Computed values

## MgGeN2 in R3m, +1.5% biaxial strain parallel to (0001)
PBEsol results
lowest q = 0 optical phonon frequency ν_opt (minus sign if imaginary): 155.2 1/cm

## Ni3RuGeSi3 in Pm
MACE-MPA-0 (machine-learned potential) results
lowest q = 0 optical phonon frequency ν_opt (minus sign if imaginary): 120.0 1/cm

## HfTiS4 in P21/m
PBEsol results
lowest q = 0 optical phonon frequency ν_opt (minus sign if imaginary): 53.03 1/cm

## ordered Sn0.25Si0.25Ge0.5O2 in P2/m
rigid-ion Morse (force field) results
lowest q = 0 optical phonon frequency ν_opt (minus sign if imaginary): -118.4 1/cm

## hcp Ni in P63/mmc
revPBE results
lowest q = 0 optical phonon frequency ν_opt (minus sign if imaginary): 126.0 1/cm

## GaAl2As2Bi in P3m1
PET-OMAD-S (machine-learned potential) results
lowest q = 0 optical phonon frequency ν_opt (minus sign if imaginary): 39.63 1/cm

## ordered ZnSe0.5Te0.5 in P3m1
SevenNet-0 (machine-learned potential) results
lowest q = 0 optical phonon frequency ν_opt (minus sign if imaginary): 44.07 1/cm

## GeTiO4 in P63mc
r²SCAN results
lowest q = 0 optical phonon frequency ν_opt (minus sign if imaginary): -56.54 1/cm
relative permittivity εr (electronic contribution, averaged over directions): 2.516
n_avg (long-wavelength limit, mean over directions): 1.586
birefringence (ne − no): 0.003

## titanium nitride TiN, +3% biaxial strain parallel to (001)
r²SCAN results
lowest q = 0 optical phonon frequency ν_opt (minus sign if imaginary): 430.1 1/cm

## ZnGeN2 in R3m, +1.6% biaxial strain parallel to (0001)
PW91 results
lowest q = 0 optical phonon frequency ν_opt (minus sign if imaginary): 122.3 1/cm

## ordered GaSe0.5S0.5, ultrathin sheet
MACE-MPA-0 (machine-learned potential) results
lowest q = 0 optical phonon frequency ν_opt (minus sign if imaginary): 90.67 1/cm

## alpha-cristobalite-like CO2 in P41212
PET-OMat-S (machine-learned potential) results
lowest q = 0 optical phonon frequency ν_opt (minus sign if imaginary): 158.3 1/cm